We ran detailed balance with unit sticking on RPBE//rev-vdW-DF2 on surface-bound CH2NH on silicon-terminated TaSi2(10-12) (remark: the same calculation in rev-vdW-DF2 missed its lab check on binding energies; the surface itself rearranges) and found that its desorption rate constant at 200 °C, log10(k/s⁻¹) is 6.1, its desorption rate constant at 300 °C, log10(k/s⁻¹) is 8.2 and its desorption rate constant at 400 °C, log10(k/s⁻¹) is 9.6.
When N2H4(ads) on Mo(110) is calculated with detailed balance with unit sticking on r2SCAN+rVV10//rev-vdW-DF2 (remark: the same calculation in rev-vdW-DF2 missed its lab check on binding energies), the desorption rate constant at 200 °C, log10(k/s⁻¹) is -2.1, the desorption rate constant at 300 °C, log10(k/s⁻¹) is 1.2 and the desorption rate constant at 400 °C, log10(k/s⁻¹) is 3.5.
When Al(N(CH3)2)2F adsorbed on Al/Rh-terminated RhAl(110) is calculated with detailed balance with unit sticking on RPBE//rev-vdW-DF2 (remark: the same calculation in rev-vdW-DF2 missed its lab check on binding energies), the desorption rate constant at 200 °C, log10(k/s⁻¹) is 7.7, the desorption rate constant at 300 °C, log10(k/s⁻¹) is 9.8 and the desorption rate constant at 400 °C, log10(k/s⁻¹) is 11.2.
When the CH2NH adsorbate on the Ni/Si-terminated NiSi(111) facet is calculated with detailed balance with unit sticking on optB88-vdW//rev-vdW-DF2 (remark: the same calculation in rev-vdW-DF2 missed its lab check on binding energies), the desorption rate constant at 200 °C, log10(k/s⁻¹) is -6.4, the desorption rate constant at 300 °C, log10(k/s⁻¹) is -2.2 and the desorption rate constant at 400 °C, log10(k/s⁻¹) is 0.8.
When the H2 adsorbate on the Co/Si-terminated CoSi2(110) facet is calculated with detailed balance with unit sticking on rev-vdW-DF2 (remark: this method missed its lab check on binding energies), the desorption rate constant at 200 °C, log10(k/s⁻¹) is 11.3, the desorption rate constant at 300 °C, log10(k/s⁻¹) is 11.8 and the desorption rate constant at 400 °C, log10(k/s⁻¹) is 12.2.
When NO(ads) on Ir(211) is calculated with detailed balance with unit sticking on r2SCAN+rVV10//rev-vdW-DF2 (remark: the same calculation in rev-vdW-DF2 missed its lab check on binding energies), the desorption rate constant at 200 °C, log10(k/s⁻¹) is -15.3, the desorption rate constant at 300 °C, log10(k/s⁻¹) is -9.9 and the desorption rate constant at 400 °C, log10(k/s⁻¹) is -6.1.
We ran detailed balance with unit sticking on optB88-vdW//rev-vdW-DF2 on SiF4 adsorbed on Mo/Si-terminated tetragonal MoSi2(110) (remark: the same calculation in rev-vdW-DF2 missed its lab check on binding energies) and found that its desorption rate constant at 200 °C, log10(k/s⁻¹) is 11.7, its desorption rate constant at 300 °C, log10(k/s⁻¹) is 12.1 and its desorption rate constant at 400 °C, log10(k/s⁻¹) is 12.4.
When cyclo-CH2CH2CH2CH2CH2 adsorbed on Ru(10-15) is calculated with detailed balance with unit sticking on r2SCAN+rVV10//rev-vdW-DF2 (remark: the same calculation in rev-vdW-DF2 missed its lab check on binding energies), the desorption rate constant at 200 °C, log10(k/s⁻¹) is 5.7, the desorption rate constant at 300 °C, log10(k/s⁻¹) is 7.6 and the desorption rate constant at 400 °C, log10(k/s⁻¹) is 8.9.
We ran detailed balance with unit sticking on r2SCAN+rVV10//rev-vdW-DF2 on TiF3 adsorbed on Si-terminated C49-TiSi2(021) (axes a < c < b) (remark: the same calculation in rev-vdW-DF2 missed its lab check on binding energies; the surface itself rearranges) and found that its desorption rate constant at 200 °C, log10(k/s⁻¹) is -8.4, its desorption rate constant at 300 °C, log10(k/s⁻¹) is -3.8 and its desorption rate constant at 400 °C, log10(k/s⁻¹) is -0.6.
When CH3NCH2/δ-Ni2Si(100) (Ni-terminated, axes b < a < c) is calculated with detailed balance with unit sticking on RPBE//rev-vdW-DF2 (remark: the same calculation in rev-vdW-DF2 missed its lab check on binding energies), the desorption rate constant at 200 °C, log10(k/s⁻¹) is 8.8, the desorption rate constant at 300 °C, log10(k/s⁻¹) is 10.0 and the desorption rate constant at 400 °C, log10(k/s⁻¹) is 10.9.
We ran detailed balance with unit sticking on optB88-vdW//rev-vdW-DF2 on surface-bound SiBrCl3 on silicon-terminated Mo3Si(110) (remark: the same calculation in rev-vdW-DF2 missed its lab check on binding energies; an adsorbed state has a lower form, perhaps behind a barrier) and found that its desorption rate constant at 200 °C, log10(k/s⁻¹) is 10.8, its desorption rate constant at 300 °C, log10(k/s⁻¹) is 11.7 and its desorption rate constant at 400 °C, log10(k/s⁻¹) is 12.3.
When Mo/N-terminated β-Mo2N(001) with adsorbed MoO2Br is calculated with detailed balance with unit sticking on optB88-vdW//rev-vdW-DF2 (remark: the same calculation in rev-vdW-DF2 missed its lab check on binding energies), the desorption rate constant at 200 °C, log10(k/s⁻¹) is -38.1, the desorption rate constant at 300 °C, log10(k/s⁻¹) is -28.2 and the desorption rate constant at 400 °C, log10(k/s⁻¹) is -21.2.
When HCN adsorbed on the N termination of epsilon-TaN(10-11) is calculated with detailed balance with unit sticking on rev-vdW-DF2 (remark: this method missed its lab check on binding energies), the desorption rate constant at 200 °C, log10(k/s⁻¹) is -17.4, the desorption rate constant at 300 °C, log10(k/s⁻¹) is -11.3 and the desorption rate constant at 400 °C, log10(k/s⁻¹) is -7.1.
When adsorbed SiClF3 on the Ru/Si-terminated (110) surface of CsCl-type RuSi is calculated with detailed balance with unit sticking on rev-vdW-DF2 (remark: this method missed its lab check on binding energies), the desorption rate constant at 200 °C, log10(k/s⁻¹) is 13.4, the desorption rate constant at 300 °C, log10(k/s⁻¹) is 13.7 and the desorption rate constant at 400 °C, log10(k/s⁻¹) is 13.8.
When (CH3)2NNH2(ads) on Rh(111) is calculated with detailed balance with unit sticking on rev-vdW-DF2 (remark: this method missed its lab check on binding energies), the desorption rate constant at 200 °C, log10(k/s⁻¹) is 0.6, the desorption rate constant at 300 °C, log10(k/s⁻¹) is 3.6 and the desorption rate constant at 400 °C, log10(k/s⁻¹) is 5.6.
We ran detailed balance with unit sticking on r2SCAN+rVV10//rev-vdW-DF2 on WOCl3(ads) on W(110) (remark: the same calculation in rev-vdW-DF2 missed its lab check on binding energies) and found that its desorption rate constant at 200 °C, log10(k/s⁻¹) is -37.8, its desorption rate constant at 300 °C, log10(k/s⁻¹) is -27.9 and its desorption rate constant at 400 °C, log10(k/s⁻¹) is -20.9.